We ran rev-vdW-DF2 on the band of the Si-O stretch of OH bonded to Si (mixed with the motion of the slab's own bonds; the highest in wavenumber of 3 such; one mode per cell) at the reacting site after the step O-H* + HfCl4 → O-HfCl3* + HCl on α-quartz SiO2(10-10) with 7.6 vicinal silanols per nm² (1.3 nm² cell) (remark: not checked against measurements; the product may have lower forms) and found that its surface-normal component of the infrared intensity per cell is 73 km/mol.